DFT results

A molybdenum-on-aluminum substitution (MoAl) in α-Al2O3 (charge -1, spin 1, about C3 symmetry, nucleus: Al with 6 O at 1.88 to 2.00 Å, 2.53 Å from the atom with the most spin) was studied in DD-PBE0 on HSE06 geometries (remark: the isotropic part lacks core polarization), where its ²⁷Al isotropic hyperfine coupling constant equals -9.68 MHz and its ²⁷Al anisotropic hyperfine constant b (A∥ = a + 2b) equals 0.40 MHz. Within PBEsol on HSE06 geometries, the germanium–scandium complex (GeAl–ScAl) in AlN (charge 0, spin 1/2, about C1 symmetry, nucleus: Al with 4 N at 1.88 to 1.89 Å, 3.17 Å from the atom with the most spin) (remark: this charge is never the stable one; the isotropic part lacks core polarization) is found to have a ²⁷Al isotropic hyperfine coupling constant of 36.2 MHz and a ²⁷Al anisotropic hyperfine constant b (A∥ = a + 2b) of 1.93 MHz. The aluminum–tin complex (AlSi–SnSi) in α-quartz SiO2 in P3221, No. 154 (charge 0, spin 1/2, about C1 symmetry, nucleus: Al with 4 O at 1.69 to 1.82 Å, part of the defect, 1.82 Å from the atom with the most spin) was studied in PBEsol on HSE06 geometries (remark: HSE06, which gave the structure, may spread the hole too far; the isotropic part lacks core polarization), where its ²⁷Al isotropic hyperfine coupling constant equals -24.7 MHz and its ²⁷Al anisotropic hyperfine constant b (A∥ = a + 2b) equals 0.35 MHz. Within r²SCAN on HSE06 geometries, the aluminum–nitrogen complex (AlZr–NO) in HfZrO4 in Pc, No. 7 (polar orthorhombic phase, Hf and Zr in alternate (001) planes, charge +1, spin 1/2, on the O site with 1 Hf and 2 Zr at a mean 2.11 Å, about C1 symmetry, nucleus: Al with 4 O at 1.81 to 2.01 Å and 1 N at 1.93 Å, part of the defect, 1.93 Å from the atom with the most spin) (remark: the isotropic part lacks core polarization) is found to have a ²⁷Al isotropic hyperfine coupling constant of -35.5 MHz and a ²⁷Al anisotropic hyperfine constant b (A∥ = a + 2b) of 0.65 MHz. Within HSE, Al on Mg's site next to a vacancy of Mg in MgO in Fm-3m (charge +1, spin 1, about C2v symmetry, nucleus: Al with 6 O at 1.91 to 2.05 Å, part of the defect, 3.58 Å from the atom with the most spin) (remark: the isotropic part lacks core polarization) is found to have a ²⁷Al isotropic hyperfine coupling constant of -0.89 MHz and a ²⁷Al anisotropic hyperfine constant b (A∥ = a + 2b) of 0.21 MHz. The aluminum–hydrogen complex (Al_Ti–H_i) in rutile TiO2 (charge -1, spin 1/2, about C1 symmetry, nucleus: Al with 6 O at 1.87 to 1.97 Å, part of the defect, 3.49 Å from the atom with the most spin) was studied in r²SCAN on HSE06 geometries (remark: the isotropic part lacks core polarization), where its ²⁷Al isotropic hyperfine coupling constant equals 0.14 MHz and its ²⁷Al anisotropic hyperfine constant b (A∥ = a + 2b) equals 0.25 MHz.